Computed values

HfW2S2Se4 [P3m1]
functional: rVV10
incompressibility: 43 GPa